Calculated properties

Task: estimate the DFT-r2SCAN result for the 193Ir Mössbauer spectrum of SrIrSi3 (space group I4mm).
Answer: iridium quadrupole splitting Δ -0.83 mm/s, electric field gradient (EFG) Vzz at iridium nuclei -5.41 ×10²¹ V/m² and ηQ(Ir) 0.00

Task: estimate the DFT-r2SCAN result for the 193Ir Mössbauer spectrum of Ni2IrGa3 (space group P4/mmm).
Answer: iridium quadrupole splitting Δ 0.72 mm/s, electric field gradient (EFG) Vzz at iridium nuclei 4.66 ×10²¹ V/m² and ηQ(Ir) 0.00

Q: What does DFT-r2SCAN give for the 193Ir Mössbauer parameters of Ir1 La4 Ni3 (space group Pmm2)?
A: The iridium quadrupole splitting Δ is 2.11 mm/s, the electric field gradient (EFG) Vzz at iridium nuclei is 13.7 ×10²¹ V/m² and the ηQ(Ir) is 0.16.

Task: estimate the DFT-r2SCAN result for the 197Au Mössbauer parameters of Au1 Ba2 In3 (space group Cm).
Answer: gold quadrupole splitting Δ 2.11 mm/s, electric field gradient (EFG) Vzz at gold nuclei 19.9 ×10²¹ V/m² and ηQ(Au) 0.07